DFT results

Q: What does EAM (force field) give for Ag5Au3 (Amm2)?
A: The G<sub>VRH</sub> is 31.60 GPa, the VRH Young's modulus is 86.82 GPa, the Poisson's ratio (Voigt–Reuss–Hill average) is 0.374, the aggregate compressional wave velocity V<sub>P</sub> is 3.362 km s⁻¹, the transverse sound velocity v<sub>t</sub> of the polycrystalline aggregate is 1.510 km s⁻¹ and the Debye temperature from elastic constants is 197.5 K.

Q: What does hybrid DFT (HSE06) give for LiKPb2Cl6 (R3)?
A: The strong optical absorption onset E<sub>onset</sub> at 10 μm⁻¹ is 4.617 eV, the reflectance (589 nm) is 11.14 %, the index of refraction at 589 nm is 2.002, the imaginary refractive index (589 nm) is 0.000, the index of refraction at 193 nm is 2.066 and the imaginary refractive index (193 nm) is 1.463.

Q: What does rVV10 give for InScBrI3 (P1) (remark: doubtful: it relaxed to a cell whose proportions differ from the given one's by over 8%)?
A: The calculated VBM–CBM gap is 1.67 eV.

Q: What does DFT (r2SCAN) give for Mg2NiAl (P63/mmc) (+0.75% uniaxial strain along [1-100])?
A: The calculated VBM–CBM gap is 0.00 eV.

Task: estimate the r²SCAN+rVV10 result for V<sub>4</sub>ZnC<sub>2</sub>As (#187) (remark: doubtful: it includes the strain energy of another functional's geometry).
Answer: heat of formation -0.53 eV per atom

Q: What does DFT (PBEsol) give for palladium platinum germanide (Pd<sub>2</sub>Pt<sub>4</sub>Ge<sub>3</sub>) (#38) (+2% uniaxial strain along [010], other dimensions held)?
A: The DOS within ~0.2 eV of E<sub>F</sub> is 0.229 states/eV per atom, the strain energy per atom is 4.316 meV atom⁻¹ and the stress along the uniaxial loading direction (positive for tension) is 4.661 GPa.

Task: estimate the DFT (r2SCAN) result for IrPTe (Pmn21).
Answer: heat of formation -0.55 eV per atom

Task: estimate the DFT-LDA result for Al<sub>3</sub>B<sub>2</sub>Sb<sub>5</sub> (#119).
Answer: calculated min. direct gap 0.274 eV